Q: What does r2SCAN meta-GGA give for Sr2PdPt3Ge4 (P-4m2)?
A: The compression modulus is 108 GPa.

Q: What does r2SCAN meta-GGA give for Ca3Zr2NbN6 (C2/m)?
A: The ΔHf is -1.64 eV atom⁻¹.

Task: estimate the r²SCAN+rVV10 result for Cs2OsO2Cl4 (I4/mmm).
Answer: mh (∥ ab) 1.8 m_0

Task: estimate the r2SCAN meta-GGA result for Sr2NiAuAs2 (P-6m2).
Answer: plasma energy 3.32 eV, rms band velocity at the Fermi level 5.10 ×10⁵ m/s, λ × ρ0 27.2 ×10⁻¹⁶ Ω m², plasma frequency along the direction where it is lowest 0.44 eV, maximum plasma frequency 4.06 eV and resistivity scaling figure of merit ρλ for the best axis 18.8 ×10⁻¹⁶ Ω m²

Q: What does r2SCAN meta-GGA give for Ni5Zn2Sb (I4/mmm)?
A: The C11 is 255 GPa, the C12 is 127 GPa, the C13 is 154 GPa, the C33 is 220 GPa, the C44 is 94.5 GPa and the C66 is 89.7 GPa.

Task: estimate the r²SCAN+rVV10 result for La6MnTe2 (P-62m).
Answer: 5s orbital population per Te atom (occupied states) 1.6, Te 5s-band center vs. EF (occupied states) -12.11 eV, 5p orbital population per Te atom (occupied states) 4.3 and Te 5p-band center vs. EF (occupied states) -3.99 eV

Q: What does HSE06 hybrid DFT give for MnIn2SnO6 (R3)?
A: The theoretical minimum direct band gap is 1.66 eV and the theoretical E_gap with SO coupling is 1.66 eV.

Task: estimate the r²SCAN shifted to the HSE06 gap result for BaGd2O4 (Pnma).
Answer: direct absorption onset at α = 1 μm⁻¹ 4.99 eV, theoretical absorption onset relative to the band gap 0.31 eV, direct absorption onset at α = 10 μm⁻¹ 5.91 eV, α at 589 nm (direct transitions only) 0.00 per μm and maximum theoretical PV efficiency for a 0.5-micrometer-thick absorber (direct absorption only) 0.0 %